Computed values

When TaV2S5Se (P3m1) is calculated with PBEsol (remark: doubtful: it includes the strain energy of another functional's geometry), the formation enthalpy is -1.00 eV/atom.
We ran MS2 on Hf5Mg (P4/mmm, #123) and found that its formation enthalpy is 0.06 eV/atom.
When AuPrSn (P6_3mc, #186) is calculated with PBEsol, the formation enthalpy is -0.80 eV/atom.
We ran r²SCAN+D3(BJ) on Cd2MgS6Zn3 (P1, #1) and found that its formation enthalpy is -1.07 eV/atom.
We ran PET-MAD-S 1.6 (machine-learned potential) on Pt2SnSrZn (I-4m2, #119) and found that its formation enthalpy is -0.79 eV/atom.
When GeSi2 (I41/amd) is calculated with PET-MAD-S 1.6 (machine-learned potential), the formation enthalpy is 0.00 eV/atom.
When Ca2HgTe4Zn (R3m, #160) is calculated with PET-MAD-S 1.6 (machine-learned potential), the formation enthalpy is -0.97 eV/atom.
We ran MACE-MPA-0 (machine-learned potential) on AuBaSr3Zn (Pmm2, #25) and found that its formation enthalpy is -0.26 eV/atom.
We ran r2SCAN on Al3CuTi2 (Cmmm, #65) and found that its formation enthalpy is -0.42 eV/atom.
We ran LDA on CSSc2 (I-42d, #122) and found that its formation enthalpy is -1.17 eV/atom.
When TaNbPd2 (P4/mmm) is calculated with LDA, the formation enthalpy is -0.34 eV/atom.
When Pd2TiZn (I4/mmm, #139) is calculated with r2SCAN, the formation enthalpy is -0.64 eV/atom.
When Al2Se4Sr (Cccm, #66) is calculated with PET-OMat-S (machine-learned potential), the formation enthalpy is -1.27 eV/atom.
When ZrRhNiGa (F-43m) is calculated with LDA, the formation enthalpy is -0.68 eV/atom.
We ran r²SCAN+SOC on Al3LaPt2 (P6/mmm, #191) and found that its formation enthalpy is -1.03 eV/atom.
We ran PBEsol on MgZn3Te4 (P3m1) and found that its formation enthalpy is -0.49 eV/atom.
When BiNbO4 (Cmc2_1, #36) is calculated with SevenNet-l3i5 (machine-learned potential), the formation enthalpy is -2.04 eV/atom.
When CoAuAg2 (R3m) is calculated with SOGGA (remark: doubtful: it includes the strain energy of another functional's geometry), the formation enthalpy is 0.21 eV/atom.
When Zn3InAlSe6 (R3) is calculated with PBEsol+D3(BJ) (remark: doubtful: it includes the strain energy of another functional's geometry), the formation enthalpy is -0.58 eV/atom.
When Al2GaGeSr (Imm2, #44) is calculated with PET-MAD-S 1.6 (machine-learned potential), the formation enthalpy is -0.35 eV/atom.
We ran LDA on AgCaGa3 (I-4m2, #119) (remark: doubtful: it includes the strain energy of another functional's geometry) and found that its formation enthalpy is -0.41 eV/atom.
When Au3Zn (Pm-3m, #221) is calculated with r2SCAN, the formation enthalpy is -0.12 eV/atom.
When CaLaPdZn (F-43m, #216) is calculated with revTPSS, the formation enthalpy is -0.41 eV/atom.
We ran SevenNet-0 (machine-learned potential) on In2Mg (Cmmm, #65) and found that its formation enthalpy is -0.05 eV/atom.
We ran LDA on V3Mo3Al2C4 (P3m1) (remark: doubtful: it includes the strain energy of another functional's geometry) and found that its formation enthalpy is -0.33 eV/atom.
We ran HSE06 on AgCuSiTe4Zn (I-4, #82) and found that its formation enthalpy is -0.28 eV/atom.
We ran HSE06 on Ag3SbTe4 (I-42m, #121) and found that its formation enthalpy is -0.12 eV/atom.
When CaGeF6 (Fm-3m) is calculated with PBEsol, the formation enthalpy is -3.08 eV/atom.
When In2O3 (R3m, #160) is calculated with TM, the formation enthalpy is -1.64 eV/atom. Experiment gives In2O3 (C-M2O3 type, Ia-3) a formation enthalpy of -926 kJ/mol (298 K).
When Ag2I6Te (R-3, #148) is calculated with rVV10, the formation enthalpy is -0.51 eV/atom.
We ran optB86b-vdW on Al4InPt5 (P4/mmm, #123) (remark: doubtful: it includes the strain energy of another functional's geometry) and found that its formation enthalpy is -0.84 eV/atom.
We ran TPSS on CaO3Pd (R-3, #148) (remark: doubtful: it includes the strain energy of another functional's geometry) and found that its formation enthalpy is -1.48 eV/atom.